Compound, Case, Theory, Remark, Result
Ta(NH)I* dissociation to Ta(NH)* + I* over ε-TaN(10-11) with N termination, -, rev-vdW-DF2, this method puts whole depositions too far uphill, "reaction energy E_rxn, non-interacting separate adsorbates 0.04 eV"
surface reaction HCN_ads → CN_ads + H_ads on NiSi(010) terminated by both Ni and Si atoms (axis convention b < a < c), -, r²SCAN+rVV10//rev-vdW-DF2, not checked against measurements, "reaction energy E_rxn, non-interacting separate adsorbates 0.10 eV"
"Si0.5Ge0.5(100)-(2×1), with one F on each dimer atom", "etch step (*Ge)2(*SiF)GeF + F(g) → (*Ge)2GeF2 + *SiF• (F• breaking the Ge-Si dimer bond, from the Ge side), 1.22 nm² cell", r²SCAN+rVV10, not checked against measurements; one random arrangement of the alloy, reaction energy ΔE_r from the isolated reactants to the product -3.27 eV
amorphous Si3N4 surface with 4.3 F atoms and 4.3 NH groups per nm², "reaction F* + aniline → NHPh* + HF, simulation cell cross-section 1.16 nm²", r²SCAN+rVV10, not checked against measurements; its edge-sharing tetrahedra may be unusually reactive; one patch of a glass that a learned potential made; the slab has a lower form, ΔE_rxn (separated reactants → adsorbed products) 0.53 eV; reaction energy from the separated reactants to the separated products 0.81 eV; ΔE_des (gaseous product) 0.27 eV
amorphous silicon oxycarbide with 9% C and no H (modelled as Si42C10O64), "reaction Si-O + HCl → Si-Cl + H-O of one molecule with one Si-O bond, at one 1.66 Å bond picked as typical, with the attacked Si bonded to 3 O and 1 C, and the leaving O to 2 Si at an angle of 129° to the bond", rev-vdW-DF2 on r²SCAN+rVV10 geometries, the same calculation in r2SCAN+rVV10 missed its lab check on reaction energies; the glass is a bond-switching model, product-state energy with the free molecule plus empty glass as the zero of energy (negative = more stable) 1.36 eV
"surface reaction CH3C(CH)O_ads → CH3CCH_ads + O_ads on TiN(100), N/Ti termination", -, optB88-vdW//rev-vdW-DF2, not checked against measurements, "reaction energy E_rxn, non-interacting separate adsorbates 1.04 eV"
elementary step SiFI2* → SiI2* + F* on the Ni-terminated (100) surface of δ-Ni2Si (axes b < a < c), -, RPBE//rev-vdW-DF2, not checked against measurements; a bond is so stretched that an adsorbate may be little more than its pieces, "reaction energy E_rxn, non-interacting separate adsorbates 0.73 eV"
Si(100)-(2×1) surface with every surface dimer terminated by one H per atom, "etch step (*Si)Si(OH)3 + OH(g) → *Si• + Si(OH)4(g) (OH• breaking the last Si-Si back bond; once the site has reacted with 2 H2O), 1.18 nm^2 surface supercell", HSE06-D3(BJ)//r²SCAN+rVV10, not checked against measurements, reaction energy from the separated reactants to the separated products -2.90 eV
4H-SiC(11-20) with all other sites capped by H, "reaction BH2* → BH* + H* (decomposition of an adsorbed fragment; the group's H moves to a surface C atom that is bonded to its site) at two bonded surface atoms (Si-BH2 and bare C), periodic surface cell, 1.07 nm²", ωB97M-V//r²SCAN+rVV10 with a CCSD(T) cluster correction, not checked against measurements; other bonds change too; the initial surface has a lower form; the surface rearranged as it relaxed, reaction energy ΔE -0.07 eV
CH2CCHCCH + O → CHCCHCCH + OH reaction with all species adsorbed on Mo(110), -, r²SCAN+rVV10//rev-vdW-DF2, not checked against measurements, "reaction energy E_rxn, non-interacting separate adsorbates 0.42 eV"
dissociation of adsorbed CHNH2 into adsorbed CHNH and H on Co(0001), -, rev-vdW-DF2, not checked against measurements, "reaction energy E_rxn, non-interacting separate adsorbates -0.52 eV"
conversion of Al(CH3CH(CH2)CH3)2* and ScCl3* into Al(CH3CH(CH2)CH3)2Cl* and ScCl2* on aluminum/scandium-terminated Al3Sc(111), -, rev-vdW-DF2, this method puts whole depositions too far uphill, "reaction energy E_rxn, non-interacting separate adsorbates 0.73 eV"
amorphous GeO2, "reaction Ge-O + HF → Ge-F + H-O of one molecule with one Ge-O bond, mean over 3 typical bonds", PBE0-D3(BJ) on r²SCAN+rVV10 geometries, the same calculation in r2SCAN+rVV10 missed its lab check on reaction energies; a learned potential made the glass; at some sites the attacked bond doesn't fully break, product-state energy with the free molecule plus empty glass as the zero of energy (negative = more stable) 0.07 eV
porous organosilicate glass (SiCOH) with two methyl groups to three Si (modelled as Si27C18O45H54), "reaction Si-CH3 + HCl → Si-Cl + CH4 of one molecule with one Si-CH3 bond, at one 1.84 Å bond picked for a low product, with the attacked Si bonded to 3 O and 1 C, and the leaving C to 3 H and 1 Si at angles of 110°, 111° and 111° to the bond", r²SCAN+rVV10, this method missed its lab check on reaction energies; the glass is a bond-switching model, "reaction energy ΔE (from the isolated molecule and bare glass, byproduct released as gas, negative if favorable) -1.08 eV"
the reaction B2* → 2 B* on Ru(0001), -, optB88-vdW//rev-vdW-DF2, not checked against measurements, "reaction energy E_rxn, non-interacting separate adsorbates 0.06 eV"
reaction Al(Me-amd)* → Al* + Me-amd* on Al/Ni-terminated NiAl(110), "Me-amd: N,N'-dimethylacetamidinate", optB88-vdW//rev-vdW-DF2, this method puts whole depositions too far uphill, "reaction energy E_rxn, non-interacting separate adsorbates 1.00 eV"